Calculations on a freestanding sheet of As₂Sb₂Br₅ClI₆ with r2SCAN meta-GGA yield a mixing energy relative to isostructural AsSbCl₃I₃ and AsSbBr₃I₃ sheets of 0.520 meV atom⁻¹.